According to r2SCAN+rVV10, NaAgGaAlO₄ [P3m1] has an E_form of -2.15 eV/atom.

According to r²SCAN, Li₃Y₁₃O₁₀N₆ [R3̄m] has an E_form of -2.67 eV/atom.

According to r²SCAN, La₉ScAl₄S₂₁ [R3] has an E_form of -2.18 eV/atom.

According to r2SCAN+rVV10, Li₃Ti₄NiPt₃In₃Sn [Cm] has an E_form of -0.68 eV/atom.

At the r²SCAN level, Be₅PtTe₆ [P4₂/mmc] shows an E_form of -0.43 eV/atom.

At the r²SCAN level, IrO2 [P42/mnm] shows an E_form of -0.95 eV/atom. As measured, IrO2 (P42/mnm) has a formation enthalpy of -242 kJ/mol (tetragonal).

At the r²SCAN level, ordered Mg₀.₅Zn₀.₅Sb₂ [P4₁] shows an E_form of -0.15 eV/atom.

At the B3LYP level, α-quartz GeO2 [P3121] shows an E_form of -1.71 eV/atom. Experimentally, it has a formation enthalpy of -551 kJ/mol, or -1.904 eV/atom (hexagonal, 298 K).

At the r²SCAN level, Cu2O3 [Fdd2] shows an E_form of -0.55 eV/atom.

According to r2SCAN0, Ba₂Si₅O₁₂ [P2₁3] has an E_form of -3.12 eV/atom.

According to r²SCAN, hcp Mo has an E_form of 0.50 eV/atom.

At the r²SCAN level, LuAgMgTe₃ [R3m] shows an E_form of -1.00 eV/atom.